r2SCAN gives IrNd6O12 in R-3 an energy of formation of -3.1 eV/atom.

r2SCANh gives CaAl2O4 in P21/m an energy of formation of -3.4 eV/atom. When CaAl2O4 (P21/c) is measured, the formation enthalpy is -2326.3 kJ/mol (298.15 K).